- α-quartz SiO2 (P3221), F on O's site next to Sn on Si's site, charge 0, spin 1/2, about C1 symmetry, nucleus: O with 1 Si at 1.59 Å and 1 Sn at 1.97 Å, 1.97 Å from the atom with the most spin: HSE06 hybrid DFT principal ¹⁷O hyperfine value (smallest in size) -31.9 MHz, principal ¹⁷O hyperfine value (middle in size) -32.4 MHz, principal ¹⁷O hyperfine value (largest in size) -82.6 MHz, core-polarization part of the isotropic ¹⁷O hyperfine coupling 13.0 MHz
- m-HfO$_{2}$, Cr$_{Hf}$, charge -1, spin 3/2, about C1 symmetry, nucleus: O with 1 Cr at 1.92 Å and 2 Hf at 2.02 to 2.11 Å, 1.92 Å from the atom with the most spin: HSE06 hybrid DFT principal ¹⁷O hyperfine value (smallest in size) 1.68 MHz, principal ¹⁷O hyperfine value (middle in size) 1.76 MHz, principal ¹⁷O hyperfine value (largest in size) 7.20 MHz, core-polarization part of the isotropic ¹⁷O hyperfine coupling 0.22 MHz